Calculated properties

According to DFT-r2SCAN, Ba3 Sn1 in P6₃/m has a states at the Fermi level of 0.57 per eV per atom. At the DFT-r2SCAN level, Au2 Cs4 Te1 in I4̄2d shows a calculated band gap of 2.02 eV. According to r²SCAN shifted to the HSE06 gap, As1 Na1 O6 Ti2 in C2/c has a refractive index at 589 nm (at 23° from a) of 1.95, a refractive index at 589 nm (along b) of 1.96 and a refractive index at 589 nm (at 41° from c) of 2.14. At the r²SCAN+rVV10 level, Br2 H1 La1 in P6₃/mmc shows a bulk over shear modulus of 1.60, a longitudinal sound speed of 3.09 km/s, a transverse sound speed of 1.81 km/s, a mean sound speed of 2.01 km/s, a Debye temperature of 203 K and a minimum lattice thermal conductivity of 0.43 W/(m K).